Formula	Space group	Case	Theory	Remark	Result	lab value
ordered AlP0.75As0.25	P-4m2, No. 115	+2% biaxial strain in the (001) plane	DFT-PBEsol	without LO-TO splitting	highest phonon wavenumber at q = 0 (without LO–TO splitting) 442 cm^-1	-
Al2ZnSe4	P-42m, No. 111	-	WC	-	computed band-gap energy 1.93 eV	Al2ZnSe4 (I-4): band gap = 3.5 eV (single crystal, 298 K)
Cd4ZnBeSe6	Cm, No. 8	-	DFT-r2SCAN	-	hole conductivity effective mass (directional harmonic mean) 0.332 m0	-
Cd4ZnSSeTe3	Cm, No. 8	on the lattice of Mg4ZnSSeTe3	DFT-HSE06	-	computed minimum direct band gap 1.406 eV	-